Computed values

Within DFT-HSE06, a regular Si atom (as a self-trapping site) near the interface of SiO2 on Si(001) (model 4) (1.9 Å into the amorphous SiO2 from interface 1, at a site bonded to 4 O) (remark: one site in one model; shallow levels aren't counted) is found to have a stable charge state throughout the Si band gap of 0.00 e.
an extra Sn atom in amorphous W39Si23N38 (relaxed from the largest voids, mean over sites) was studied in DFT-r2SCAN (remark: a learned potential made the glass), where its Bader partial charge of tin at rest, not at the saddle point equals 0.94 e, its volume assigned to tin at rest by Bader partitioning of the charge density equals 18.4 Å^3, its magnetic moment of Sn at rest equals 0 μB and its distance from Sn to its nearest neighbor at rest equals 2.13 Å.
An O atom (neighbours Zn at 1.98 Å (which has 5 O), In at 2.06 Å (5 O), In at 2.11 Å (5 O)) in amorphous In-Ga-Zn-O (In:Ga:Zn = 4:1:1) (defect-free, quenched sample 7, rearranged to a lower form, 1 eV broadening, energy scale calibrated to ZnO's measured peak) was studied in LAK with a full core hole on r2SCAN geometries (remark: not checked against measurements; a learned potential made the glass), where its peak absorption cross section at the oxygen K edge (1st peak out of 3) equals 0.97 Mb, its O K-edge XAS peak cross-section (peak 2 of 3) equals 0.62 Mb and its O K-edge XAS peak height (absolute cross section, 3rd of 3 peaks) equals 0.45 Mb.
The ligand transfer F* + HBr → Br* + HF, which hands Br to a top Si atom (originally bonded to 3 O and 1 F) on α-cristobalite SiO₂(101), θ(F) = 4.9 nm⁻² (1.63 nm² cell) was studied in ωB97M-V//r2SCAN+rVV10 with a CCSD(T) cluster correction (remark: not checked against measurements), where its ΔE_ads before reaction (negative if bound) equals -0.22 eV, its reaction energy ΔE = E(separated products) − E(separated reactants) equals 0.61 eV, its reaction energy before product desorption, relative to the separated reactants equals 0.43 eV and its E_des(product) equals 0.18 eV.
Within r2SCAN with HSE06 band edges, Mn on In's site in InAlP2 in P-4m2 (remark: less sure for a partly filled d or f shell; this method missed its lab check) is found to have a (+/0) CTL above the VBM of 0.18 eV, a (+/0) CTL below the CBM of 2.08 eV, a (0/-) CTL above the VBM of 0.68 eV and a (0/-) CTL below the CBM of 1.59 eV.
F interstitial defect in amorphous Ga₂O₃ (Fermi level at the conduction band minimum, against ½F2) was studied in DFT-HSE06 (remark: a learned potential made the glass; not checked against measurements), where its standard deviation of the formation energy over sites, charge state -1 equals 0.28 eV.
A surface Ru atom (bonded to H and 9 Ru, and to C and B of the adsorbate; 0.1 Å above the adsorbate-free surface's top heavy atom; one of 3 alike) beside intact adsorbed BMe3 on bare Ru(0001) (coverage 0.99 per nm²) was studied in RPBE ΔSCF on r2SCAN+rVV10 geometries (remark: its lab check passed, but had no case like this), where its E_B(Ru 3d5/2) (E_F = 0, calibrated to one experimental line) equals 279.81 eV and its ΔBE(Ru 3d5/2) vs. the substrate peak equals -0.19 eV.
Within r2SCAN+rVV10, Ca adatom on free-standing O-doped 1H-MoSe₂ monolayer (one upper-face Se replaced by O) (at the transition state for passing through) is found to have a z (mid-plane of the sheet = 0) of -1.94 Å, a Bader charge on the Ca atom of 1.41 e, a site-projected moment of Ca (Hirshfeld scheme) of 0.09 μB, a total spin moment M_tot of 0.0 μB, a distance of closest approach between Ca and Se atoms of 2.55 Å and a distance of closest approach between Ca and Mo atoms of 2.94 Å.
Within HSE06-D3(BJ)//r2SCAN+rVV10, the reaction GaCl(g) → GaCl* (adsorption of a growth species) on clean AlAs(001)-c(4×4)β (1.28 nm² cell) (remark: not checked against measurements; a bond of the slab itself opens) is found to have an E_ads (negative = bound) of -1.31 eV.
Within optB86b-vdW on r2SCAN geometries, a Bi substitutional on C (BiC) in WC (tungsten monocarbide) in P-6m2 (rich limits set by the pure elements or spontaneous vacancies, ignoring other compounds) (remark: not checked against measurements) is found to have a dissolution energy of Bi from bulk Bi (W-rich) of 10.95 eV and a dissolution energy of Bi from bulk Bi (C-rich) of 11.44 eV.
One impact of a neutral 25 eV F atom on clean TiN(100) surface (incident along the normal, aimed at a point 0.1 Å from the highest Ti atom, on a line that passes 0.10 Å from Ti 0.2 Å below the top and 0.10 Å from N 2.2 Å below the top, slab at 0 K, at the moment of the greatest force on the projectile) was studied in DFT-r2SCAN (remark: not checked against measurements; one trajectory, not a mean), where its potential energy referenced to the undisturbed surface and a distant projectile equals 19.25 eV.
Within r2SCAN+rVV10, a lone P ad-atom on W(100) (remark: not checked against measurements; the program warned about an electronic state; the slab's magnetism may be an artefact) is found to have an adsorption energy referenced to the isolated gas-phase atom (negative if bound) of -7.179 eV.